First-principles data

According to transition-state theory on optB88-vdW//r2SCAN+rVV10, the reaction O-H* + Ru(tmm)(CO)3 → O-Ru(CO)3(tmm·H)* (Ru(tmm)(CO)3 = tricarbonyl(trimethylenemethane)ruthenium) at a full inhibitor layer of butanoic acid (bound by nPrCOOH + OH* → C4H7O2* + H2O; 3.4 per nm²) on amorphous SiO<sub>2</sub> film surface with an areal OH density of 4.1/nm² (cell footprint 1.45 nm², gas pressure set to 10 Pa) (remark: not checked against measurements; an unconfirmed saddle; one patch of a glass that a learned potential made; the slab has a lower form; with estimated vibrations) has a decadic logarithm of the rate coefficient in s⁻¹ for reaction out of the adsorbed state at 250 °C of -4.7.